DFT results

DFT-PBEsol predicts that B2FeMo (Pmc21) has an atomic volume of 9.1 Å^3/atom.